Simulation summary

AlP(111)A (F-43m)/HfSe₂(0001) (P-3m1)
functional: r²SCAN+rVV10 with HSE06 band edges
VBO (film relative to the substrate): 0.26 eV
CBO (film relative to the substrate): 1.53 eV

HfZrO₄(001) (P-1) [baddeleyite (001)]/Sr₂Si(001) (Pnma)
functional: r²SCAN+rVV10 with HSE06 band edges
VBO (film relative to the substrate): -4.14 eV
CBO (film relative to the substrate): 0.43 eV

F-43m CdSe(100) on F-43m ZnTe(100), fit 2
functional: r²SCAN+rVV10
VBO (film relative to the substrate): -0.86 eV
lab value: the interface of ZnTe with CdSe: valence band offset = 0.64 eV (ZnTe's edge is the higher, film)

Ga₂AsP(112) (P-4m2) [zincblende (110)]/AlInP₂(112) (P-4m2) [zincblende (110)], lattice match 2
functional: r²SCAN+rVV10
remark: not checked against measurements
VBO (film relative to the substrate): 0.41 eV
CBO (film relative to the substrate): -0.01 eV

ZnSnP₂(110) (I-42d)/MgSiAs₂(110) (I-42d)
functional: r²SCAN+rVV10 with dielectric-dependent hybrid r²SCAN band edges
remark: this method missed its lab check
VBO (film relative to the substrate): 0.29 eV
CBO (film relative to the substrate): 0.10 eV

ZnSiAs₂(110) (I-42d)/CuInS₂(110) (I-42d)
functional: r²SCAN+rVV10
remark: not checked against measurements
VBO (film relative to the substrate): 0.08 eV
CBO (film relative to the substrate): 1.06 eV

YSF(0001) (P6₃/mmc)/Zn₃Mo₂O₉(001) (P2₁/m)
functional: r²SCAN+rVV10 with HSE06 band edges
VBO (film relative to the substrate): 1.66 eV
CBO (film relative to the substrate): 0.79 eV

CoF₂(100) (P4₂/mnm)/YFeO₃(001) (Pnma)
functional: r²SCAN+rVV10 with HSE06 band edges
VBO (film relative to the substrate): 0.17 eV
CBO (film relative to the substrate): 1.51 eV